DFT results

When gaseous SnH2(NH2)2 (name: diamidodihydridotin) is calculated with r²SCAN-D4//ωB97X-D3(BJ) (remark: not checked against measurements; the ion is at best metastable), the adiabatic electron affinity is -0.03 eV and the anion vertical detachment energy is 1.10 eV. We ran B2GP-PLYP-D3(BJ)//ωB97X-D3(BJ) on gaseous CF3CH2OCF2CHF2 (name: 1,1,2,2-tetrafluoroethyl 2,2,2-trifluoroethyl ether) (remark: not checked against measurements) and found that its adiabatic electron affinity (the anion is in loosely held pieces) is 0.92 eV and its anion vertical detachment energy (the anion is in loosely held pieces) is 5.51 eV. When gaseous SiMe(OtBu) (name: (tert-butoxo)(methyl)silicon) is calculated with ωB97M-V//ωB97X-D3(BJ) (remark: not checked against measurements; the ion is at best metastable), the adiabatic electron affinity is -0.03 eV. When gaseous TiCl(NH2)2 (name: diamidochlorotitanium) is calculated with r²SCAN-D4//ωB97X-D3(BJ) (remark: not checked against measurements; a ground state's spin is unsure), the adiabatic electron affinity is 0.41 eV and the anion vertical detachment energy is 0.87 eV. We ran ωB97M-V//ωB97X-D3(BJ) on gaseous YH(NHMe) (name: hydrido(methylamido)yttrium) (remark: not checked against measurements) and found that its adiabatic electron affinity is 0.77 eV. When gaseous SiH3(NCO) (name: (isocyanato)silane) is calculated with CCSD(T)//ωB97X-D3(BJ) (remark: not checked against measurements; the ion is at best metastable), the adiabatic electron affinity is -0.37 eV and the anion vertical detachment energy is 1.21 eV. We ran B2GP-PLYP-D3(BJ)//ωB97X-D3(BJ) on gaseous CHF2Br (name: bromodifluoromethane) (remark: not checked against measurements) and found that its adiabatic electron affinity (the anion is in loosely held pieces) is 0.89 eV. When gaseous AlH2F (name: fluorodihydridoaluminium) is calculated with PBE0-D3(BJ)//ωB97X-D3(BJ) (remark: not checked against measurements), the adiabatic electron affinity is 0.46 eV and the anion vertical detachment energy is 1.23 eV. We ran r²SCAN-D4//ωB97X-D3(BJ) on gaseous Y(iPr-fmd)2 (name: bis(N,N'-diisopropylformamidinato)yttrium) (remark: not checked against measurements; a ground state's spin is unsure; more diffuse functions might bind the anion more; the ion is at best metastable) and found that its adiabatic electron affinity is -0.25 eV and its anion vertical detachment energy is 0.03 eV. We ran PBE0-D3(BJ)//ωB97X-D3(BJ) on gaseous TiFCl (name: chlorofluorotitanium) (remark: not checked against measurements; a ground state's spin is unsure) and found that its adiabatic electron affinity is 1.01 eV and its anion vertical detachment energy is 1.11 eV. We ran ωB97M-V//ωB97X-D3(BJ) on gaseous SnCl(NMe3) (name: chloro(trimethylamine)tin) (remark: not checked against measurements) and found that its adiabatic electron affinity (the anion is in loosely held pieces) is 0.62 eV. We ran ωB97M-V//ωB97X-D3(BJ) on gaseous WCl4(OiPr) (name: tetrachloro(isopropoxo)tungsten) (remark: not checked against measurements) and found that its adiabatic electron affinity is 2.93 eV.